monoclinic HfO₂(001) slab contacted on both sides by TiN(111), mean line of the regular O atoms 3 to 5.5 Å from the metal in the monoclinic HfO2(001) in a stack; LAK ΔSCF on r²SCAN geometries (remark: one small model of the interface; the oxide's binding energies are probably too high); XPS binding energy of O 1s with respect to the Fermi level, calibrated to a single experimental line: 531.45 eV
0.25 ML O(fcc)/Ir(111)-(2×2), O atom (in C6H15O3Si; bonded to C and Si, and to Ir of the surface) of reacted Si(OEt)4 (split into C6H15O3Si (on Ir and O) and C2H5O (on Ir)), coverage 0.98 per nm²; r²SCAN ΔSCF on r²SCAN+rVV10 geometries (remark: its lab check passed, but had no case like this; other products may be lower); Fermi-referenced O 1s XPS binding energy calibrated to a single measured peak: 531.84 eV
fluorinated monoclinic HfO₂(001) with 7.6 × 10¹⁴ bridging F atoms/cm², O atom (bonded to H and C, and to Hf of the surface; donating an H bond to O) of intact adsorbed MeOH, coverage 0.95 per nm²; PBEsol ΔSCF on r²SCAN+rVV10 geometries (remark: its lab check passed, but had no case like this; one of several forms of this termination; the surface is metastable, as it has a lower form); O 1s XPS peak position on a binding-energy scale zeroed at the adsorbate-free surface's vacuum level and calibrated with one measured line: 539.38 eV; O 1s binding energy shift relative to the substrate peak: 2.86 eV
Si(100)-(2×1), with one OH and one H on each dimer, and every OH on the same side of the row, surface O atom (bonded to H and Si, and to Hf of the adsorbate; donating an H bond to O; level with the adsorbate-free surface's top heavy atom) beside intact adsorbed HfBr4, coverage 0.85 per nm²; HSE06 ΔSCF on r²SCAN+rVV10 geometries (remark: its lab check passed, but had no case like this); O 1s XPS peak position on a binding-energy scale zeroed at the adsorbate-free surface's vacuum level and calibrated with one measured line: 537.23 eV
a-InGaZnO₄ functionalized with OH at 6.9 groups/nm², surface O atom (bonded to H and In, and to Al of the adsorbate; 0.3 Å above the adsorbate-free surface's top heavy atom) beside the adsorbed product of the step O-AlMe2* + H2O → O-AlMe(OH)* + CH4 (earlier: AlMe3 monomer binds at O-H and loses Me as CH4), coverage 0.86 per nm²; PBEsol ΔSCF on r²SCAN+rVV10 geometries (remark: its lab check passed, but had no case like this; one small patch, and a learned potential made the glass; the surface is metastable, as it has a lower form; the product may have lower forms); O 1s XPS peak position on a binding-energy scale zeroed at the adsorbate-free surface's vacuum level and calibrated with one measured line: 536.95 eV; O 1s binding energy shift relative to the substrate peak: 2.31 eV
α-cristobalite SiO2(101) with 4.9 single silanols per nm², surface O atom (bonded to Si, and to Si of the adsorbate; 0.3 Å below the adsorbate-free surface's top heavy atom) beside the adsorbed product of the step O-H* + Si(nPr)Cl3 → O-Si(nPr)Cl2* + HCl, coverage 0.61 per nm²; r²SCAN ΔSCF on r²SCAN+rVV10 geometries (remark: its lab check passed, but had no case like this; the product may have lower forms); O 1s XPS peak position on a binding-energy scale zeroed at the adsorbate-free surface's vacuum level and calibrated with one measured line: 538.18 eV; O 1s binding energy shift relative to the substrate peak: 0.20 eV; O 1s initial-state shift vs. the substrate line: 0.36 eV; ΔBE_final(O 1s) vs. substrate peak: -0.16 eV
clean, distorted cubic TaN(100) surface, O atom (bonded to O, and to Ta of the surface; one of 2 alike) of intact adsorbed O2, coverage 0.65 per nm²; PBEsol ΔSCF on r²SCAN+rVV10 geometries (remark: its lab check passed, but had no case like this; the thin slab distorts; the surface is metastable, as it has a lower form; the slab is probably too thin, so it may be 0.4 eV off; at best metastable, as a reacted form is lower); Fermi-referenced O 1s XPS binding energy calibrated to a single measured peak: 531.00 eV
fluorinated MgO(111), with 13.1 bridging F per nm², O atom (bonded to O and 3 Mg of the surface) of adsorbed atomic O, coverage 1.09 per nm²; PBEsol ΔSCF on r²SCAN+rVV10 geometries (remark: its lab check passed, but had no case like this; a bond of the surface opens); O 1s XPS peak position on a binding-energy scale zeroed at the adsorbate-free surface's vacuum level and calibrated with one measured line: 538.67 eV; O 1s binding energy shift relative to the substrate peak: 1.95 eV
amorphous Al2O3 with 7.2 F per nm², O atom (bonded to C, and to Al of the surface) of intact adsorbed acetic acid, coverage 0.90 per nm²; HSE06 ΔSCF on r²SCAN+rVV10 geometries (remark: its lab check passed, but had no case like this; one small patch, and a learned potential made the glass; the surface is metastable, as it has a lower form); O 1s XPS peak position on a binding-energy scale zeroed at the adsorbate-free surface's vacuum level and calibrated with one measured line: 540.10 eV; O 1s binding energy shift relative to the substrate peak: 2.38 eV
bare Pnma-NiSi(010) (shortest cell edge along b), O atom (bonded to C, and to Si of the surface; O-C 1.30 Å, O-surface Si 1.81 Å) of intact adsorbed W(CO)6, coverage 0.89 per nm²; r²SCAN ΔSCF on r²SCAN+rVV10 geometries (remark: its lab check passed, but had no case like this; the thin slab distorts; the surface is metastable, as it has a lower form; a bond of the surface opens); Fermi-referenced O 1s XPS binding energy calibrated to a single measured peak: 531.82 eV
Ru(0001), with a quarter layer of O in hcp hollows (2×2), surface O atom (bonded to 2 Ru, and to Ti of the adsorbate; 0.5 Å above the adsorbate-free surface's top heavy atom) beside intact adsorbed TiI4, coverage 0.99 per nm²; r²SCAN ΔSCF on r²SCAN+rVV10 geometries (remark: its lab check passed, but had no case like this; partly dissociated, with a bond stretched by over 18%; at best metastable, as a reacted form is lower; a bond of the surface opens); Fermi-referenced O 1s XPS binding energy calibrated to a single measured peak: 530.10 eV
clean m-ZrO₂(1̄11), O atom (bonded to C, and to Zr of the surface; O-C 1.17 Å, O-surface Zr 2.44 Å; one of 2 alike) of intact adsorbed Mo(CO)6, coverage 0.75 per nm²; r²SCAN ΔSCF on r²SCAN+rVV10 geometries (remark: its lab check passed, but had no case like this); O 1s XPS peak position on a binding-energy scale zeroed at the adsorbate-free surface's vacuum level and calibrated with one measured line: 537.97 eV; O 1s binding energy shift relative to the substrate peak: 2.82 eV; O 1s initial-state shift vs. the substrate line: 2.15 eV; ΔBE_final(O 1s) vs. substrate peak: 0.67 eV
non-crystalline Al₂O₃ layer over a non-crystalline InGaZnO₄ underlayer, mean line of the regular O atoms inside the amorphous InGaZnO4 in a stack; HSE06 ΔSCF (remark: one small model of the interface); O 1s binding energy relative to the valence band maximum of amorphous InGaZnO₄, calibrated to one measured peak: 527.74 eV
bare Ta(110), O atom (in OH; bonded to H, and to 3 Ta of the surface) of reacted H2O (split into OH (on Ta) and H (on Ta)), coverage 0.81 per nm²; RPBE ΔSCF on r²SCAN+rVV10 geometries (remark: other products may be lower); Fermi-referenced O 1s XPS binding energy calibrated to a single measured peak: 532.71 eV
pristine NiAl (110) facet, O atom (in C5O5W; bonded to C; one of 4 alike) of reacted W(CO)6 (split into C5O5W (on Al and Ni) and CO (on Ni)), coverage 1.08 per nm²; RPBE ΔSCF on r²SCAN+rVV10 geometries (remark: its lab check passed, but had no case like this; other products may be lower); Fermi-referenced O 1s XPS binding energy calibrated to a single measured peak: 532.35 eV
hydroxylated wz-ZnO(0001) (5.6 μ-OH nm⁻²), surface O atom (bonded to Zn, and to Mo of the adsorbate; 0.6 Å above the adsorbate-free surface's top heavy atom) beside the adsorbed product of the step O-H* + MoO2Cl2 → O-MoO2Cl* + HCl, coverage 0.92 per nm²; HSE06 ΔSCF on r²SCAN+rVV10 geometries (remark: its lab check passed, but had no case like this; the slab has an unscreened polarization field; the slab's own field lowers the top's lines by roughly 0.2 eV against the substrate's; the product may have lower forms); O 1s XPS peak position on a binding-energy scale zeroed at the adsorbate-free surface's vacuum level and calibrated with one measured line: 533.64 eV; O 1s binding energy shift relative to the substrate peak: 0.53 eV